Simulation summary

gas-phase reaction AlBrI2 → AlBrI + I; RPBE//PBE0-D3(BJ) (remark: not checked against measurements); enthalpy of reaction at 298 K 281.6 kJ mol⁻¹
the gas-phase reaction AlHI2 → AlI + HI; rev-vdW-DF2//PBE0-D3(BJ) (remark: the same calculation in ωB97M-V missed its lab check); enthalpy of reaction at 298 K 181.3 kJ mol⁻¹
gas-phase formation of PtClI(CO)2 and HCl from PtCl2(CO)2 and HI by protonolysis; PW6B95-D3(BJ)//ωB97X-D3(BJ) (remark: the same calculation in ωB97M-V missed its lab check on transition metals' reaction enthalpies); ΔH_rxn at 298 K -39.6 kJ mol⁻¹
gas-phase reaction Al(CH2CHCH2)Cl2 → Al(CH2CHCH2)Cl + Cl; r2SCAN-D4//PBE0-D3(BJ) (remark: not checked against measurements); enthalpy of reaction at 298 K 461.3 kJ mol⁻¹
the gas-phase reaction Si(OiPr)4 → Si(OH)(OiPr)3 + propene; ωB97M-V//PBE0-D3(BJ) (remark: not checked against measurements); enthalpy of reaction at 298 K 66.3 kJ mol⁻¹; ΔrG (298 K, 1 bar) 7 kJ mol⁻¹; ΔrG (500 K, 1 bar) -37 kJ mol⁻¹; ΔrG (700 K, 1 bar) -80 kJ mol⁻¹
formation of [IrH(CH3O)(acac)(CO)2] by gas-phase oxidative addition of CH3OH to [Ir(acac)(CO)2], acac: acetylacetonate; ωB97M-V//ωB97X-D3(BJ) (remark: this method missed its lab check on transition metals' reaction enthalpies); ΔH_rxn at 298 K 33.9 kJ mol⁻¹; Gibbs free energy of reaction at 100 °C and 1 bar 96.1 kJ mol⁻¹; Gibbs free energy of reaction at 200 °C and 1 bar 113.3 kJ mol⁻¹; Gibbs free energy of reaction at 300 °C and 1 bar 130.3 kJ mol⁻¹; Gibbs free energy of reaction at 400 °C and 1 bar 147.3 kJ mol⁻¹
gas-phase reaction Al(CH3)ClI → Al(CH3)Cl + I; ωB97M-V//PBE0-D3(BJ) (remark: not checked against measurements); enthalpy of reaction at 298 K 342.3 kJ mol⁻¹
gas-phase reaction SiCl(CH3)3 + Si(NH2)(OSiH3)3 → Si(CH3)3(NH2) + SiCl(OSiH3)3, second reactant: a molecular model of an amino group on oxide; surface modeled: silicon oxynitride; CCSD(T)//ωB97X-D3(BJ) (remark: not checked against measurements); ΔH_rxn at 298 K 24.8 kJ mol⁻¹